Compound; System; Method; Remark; log10 of the rate constant of the forward reaction in s⁻¹ at 200 °C; log10 of the rate constant of the forward reaction in s⁻¹ at 300 °C; log10 of the rate constant of the forward reaction in s⁻¹ at 400 °C; Base-10 logarithm of the per-site reverse rate constant in s⁻¹ at 300 °C and unit coverages; log10 of the reactive sticking probability at 300 °C
Al(C2H5)2(dmap)* → Al(C2H5)2* + dmap* step on the Al-terminated (100) facet of NiAl; dmap: 1-dimethylamino-2-propoxide; harmonic transition-state theory on optB88-vdW//rev-vdW-DF2; the same calculation in rev-vdW-DF2 missed its lab check on barriers; 9.2; 9.9; 10.4; 7.0; 0.0